Calculated properties

Sr2Mg16Zn (space group R3m); r2SCAN; mean Bader charge on strontium atoms 1.28 e; mean Bader charge on zinc atoms -1.60 e